| Formula | Space group | System | Method | Remark | ⁶⁹Ga principal hyperfine coupling constant (smallest in magnitude) [MHz] | Middle principal value of A(⁶⁹Ga) by magnitude [MHz] | Principal value of A(⁶⁹Ga) with the greatest magnitude [MHz] |
|---|---|---|---|---|---|---|---|
| wurtzite GaN | P63mc | Fe on Ga's site next to a vacancy of N, charge +2, spin 2, about Cs symmetry, nucleus: Ga with 4 N at 1.94 to 1.97 Å, 3.03 Å from the atom with the most spin, mean of 2 alike | hybrid DFT (HSE06) | the isotropic part lacks core polarization | 7.22 | 7.89 | 10.8 |
| monoclinic gallium sesquioxide | - | C-for-O substitution (CO), charge +3, spin 1/2, on the O site with 3 Ga at a mean 1.91 Å, about C1 symmetry, nucleus: Ga with 4 O at 1.79 to 1.95 Å, 2.59 Å from the atom with the most spin | hybrid DFT (HSE06) | this charge is never the stable one; the isotropic part lacks core polarization | 88.7 | 92.2 | 108 |